| Crystal | Symmetry | Case | Method | Remark | Result | experiment |
|---|---|---|---|---|---|---|
| Ca2La4CoNi3 | Cm | +1% biaxial strain in the (001) plane | vdW-DF3-opt1 | - | electronic density of states near the Fermi level (within about 0.2 eV) 0.884 states/eV per atom | - |
| YRhCoP2 | #119 | in the unit cell of CaRhCoP2 | LDA | - | electronic density of states near the Fermi level (within about 0.2 eV) 0.674 states/eV per atom; maximum site-projected spin moment 0.000 Bohr magnetons | - |
| CsZn4BiAs2 | P4/mmm | - | LDA | - | electronic density of states near the Fermi level (within about 0.2 eV) 0.128 states/eV per atom | - |
| Ga2NP | #156 | under biaxial strain of +2.4% in the (10-10) plane | HSE06 | doubtful: the average over energy may be far from the value at the Fermi level itself, and can even change the other way | electronic density of states near the Fermi level (within about 0.2 eV) 0.051 states/eV per atom | - |
| Heusler MnCo2Sn | - | under biaxial strain of +3% in the (001) plane | PBEsol | - | electronic density of states near the Fermi level (within about 0.2 eV) 0.362 states/eV per atom; average Fermi velocity 4.950 10⁵ m/s; spin polarisation of the electronic states near the Fermi level 74.27 %; maximum site-projected spin moment 3.188 Bohr magnetons; strain energy per atom 16.07 meV per atom; avg. in-plane stress (+ = tension) 6.767 GPa | unstrained MnCo2Sn (L2_1, Fm-3m): ordered moment = 4 μB (for Mn) |
| SrZn5 | #216 | - | HSE06 | doubtful | electronic density of states near the Fermi level (within about 0.2 eV) 0.507 states/eV per atom | - |
| HfNbZn6 | P4/mmm | - | optB88-vdW | - | electronic density of states near the Fermi level (within about 0.2 eV) 0.491 states/eV per atom | - |
| InScCu2O2Te2 | #99 | external pressure of 10 GPa | LDA | - | electronic density of states near the Fermi level (within about 0.2 eV) 0.209 states/eV per atom | - |
| SrCuGe3 | #107 | - | HSE12s | - | electronic density of states near the Fermi level (within about 0.2 eV) 0.201 states/eV per atom | - |
| Pd3Al2 | #139 | - | PBEsol | - | electronic density of states near the Fermi level (within about 0.2 eV) 0.320 states/eV per atom; directionally averaged bare plasma frequency 6.986 eV; basal-plane Drude plasma energy ħω_p 7.557 eV; Drude plasma energy ħω_p along the c axis 5.674 eV; direction-averaged ρλ 9.365 10⁻¹⁶ Ω m²; basal-plane ρλ 7.847 10⁻¹⁶ Ω m² | - |
| Au2PdInSb | #156 | - | r²SCAN+SOC | - | electronic density of states near the Fermi level (within about 0.2 eV) 0.406 states/eV per atom | - |
| Sc3RuAl3Sn2 | P-62m | - | r²SCAN+rVV10 | - | electronic density of states near the Fermi level (within about 0.2 eV) 0.274 states/eV per atom | - |
| Hf4InAl | #187 | in the unit cell of Sc4InAl | LAK | - | electronic density of states near the Fermi level (within about 0.2 eV) 0.876 states/eV per atom | - |
| HgSnSe | #67 | external pressure of 1.5 GPa | HSE06 | - | electronic density of states near the Fermi level (within about 0.2 eV) 0.093 states/eV per atom | - |
| Cu2ZrP2 | #164 | - | r2SCAN | - | electronic density of states near the Fermi level (within about 0.2 eV) 0.124 states/eV per atom | - |
| V3Mn2Fe | #123 | - | optB88-vdW+SOC | - | electronic density of states near the Fermi level (within about 0.2 eV) 0.846 states/eV per atom; maximum site-projected spin moment 0.492 Bohr magnetons; largest magnitude of the atomic orbital moment μL 0.007 Bohr magnetons | - |
| WHfZrO6 | #149 | - | PBEsol+SOC | - | electronic density of states near the Fermi level (within about 0.2 eV) 0.743 states/eV per atom | - |
| Hf3ZrN3 | R3m | - | optB86b-vdW | - | electronic density of states near the Fermi level (within about 0.2 eV) 0.626 states/eV per atom | - |
| TaRuNiCu | #47 | under biaxial strain of -0.8% in the (001) plane | LDA | - | electronic density of states near the Fermi level (within about 0.2 eV) 0.200 states/eV per atom; average Fermi velocity 4.076 10⁵ m/s; strain energy per atom 2.446 meV per atom; avg. in-plane stress (+ = tension) -3.754 GPa | - |
| CaAuAgGe2 | #119 | in the unit cell of CaAuCuGe2 | SG4 | - | electronic density of states near the Fermi level (within about 0.2 eV) 0.264 states/eV per atom | - |
| rhombohedral nickel carbide | - | +2% uniaxial deformation along [11-20] | r²SCAN+rVV10 | - | electronic density of states near the Fermi level (within about 0.2 eV) 0.614 states/eV per atom; strain energy per atom 1.828 meV per atom; uniaxial tensile stress (negative in compression) 3.245 GPa | - |
| LaInSi2 | P-3m1 | - | HSE06 | - | electronic density of states near the Fermi level (within about 0.2 eV) 0.215 states/eV per atom | - |
| RuNiAgAl2 | #107 | - | PBEsol | - | electronic density of states near the Fermi level (within about 0.2 eV) 0.397 states/eV per atom; polycrystalline shear modulus in the Voigt-Reuss-Hill approximation 81.81 GPa; E_Hill 210.8 GPa; C11 261.8 GPa; C12 126.2 GPa; C13 126.0 GPa | - |
| HfIrCu | #63 | - | HSE06 | - | electronic density of states near the Fermi level (within about 0.2 eV) 0.465 states/eV per atom | - |
| HfAu2 | #139 | - | HSE06 | - | electronic density of states near the Fermi level (within about 0.2 eV) 0.358 states/eV per atom; average Fermi velocity 3.302 10⁵ m/s | - |
| SrNi2Ge2 | I4/mmm | - | AM05 | - | electronic density of states near the Fermi level (within about 0.2 eV) 0.635 states/eV per atom | - |
| In3AlN3As | #6 | - | HSE06 | - | electronic density of states near the Fermi level (within about 0.2 eV) 0.068 states/eV per atom | - |
| NbMo4Si | #38 | -1% uniaxial deformation along [001] | r2SCAN | - | electronic density of states near the Fermi level (within about 0.2 eV) 0.785 states/eV per atom; strain energy per atom 1.115 meV per atom; uniaxial tensile stress (negative in compression) -2.290 GPa | - |
| AsSbOS2 | #129 | - | HSE06+D3(BJ) | - | electronic density of states near the Fermi level (within about 0.2 eV) 0.027 states/eV per atom | - |
| PtPd3Ge2Si2 | #38 | in the unit cell of PtNi3Ge2Si2 | HISS+SOC | - | electronic density of states near the Fermi level (within about 0.2 eV) 0.152 states/eV per atom | - |
| Ti3CN2 | Immm | - | PBEsol | - | electronic density of states near the Fermi level (within about 0.2 eV) 0.352 states/eV per atom; polycrystalline shear modulus in the Voigt-Reuss-Hill approximation 207.5 GPa; E_Hill 502.7 GPa; directionally averaged bare plasma frequency 6.349 eV; direction-averaged ρλ 7.982 10⁻¹⁶ Ω m²; isotropic Poisson ratio (VRH) 0.211 | - |
| HfZr2N | C2 | -1% uniaxial strain along [100] | PBEsol | - | electronic density of states near the Fermi level (within about 0.2 eV) 0.597 states/eV per atom; strain energy per atom 0.945 meV per atom; uniaxial tensile stress (negative in compression) -1.696 GPa | - |